Computed values

Calculations on the (010) surface of V3Se4 in C2/m (8.3 Å film) with hybrid DFT (HSE06) (remark: not the ground state) yield a theoretical E<sub>gap</sub> of 0.00 eV.
With HISS, we obtain for Ta<sub>2</sub>WSi<sub>2</sub> in P4/mbm, No. 127 a theoretical E<sub>gap</sub> of 0.00 eV.